| Crystal | Case | Theory | Remark | ΔE_seg averaged per solute atom, reference most stable site in bulk Ru (negative = bound) [eV] |
|---|---|---|---|---|
| O-decorated hcp Ru (9 -5 -4 -3)/(-3 8 -5 -7) 77° asymmetric GB | lowest-energy configuration from the search, coverage 2.17 nm⁻² | PBEsol | not checked against measurements; the solute changed the boundary's structure | -2.67 |